| Crystal | Symmetry | Case | Method | Remark | Density of states within about 0.4 eV of the Fermi level [states/eV per atom] |
|---|---|---|---|---|---|
| orthorhombic TiTaNbN$_3$ | Pmm2 | neutral tantalum-on-titanium antisite defect, 24-atom cell | GGA-PBEsol | - | 0.362 |
| monoclinic Sn$_2$S$_2$SeTe | Cm | - | r²SCAN+D3(BJ) | - | 0.172 |
| monoclinic TaNb$_5$N$_6$ | Cm | substitutional bismuth impurity at the niobium site (site 1 of 5), 1 in 15 | r²SCAN | - | 0.229 |
| AuBe5-type HfNi$_5$ | - | substitutional palladium impurity at the nickel site (16-fold site), 1 in 20 | GGA-PBE | doubtful | 1.054 |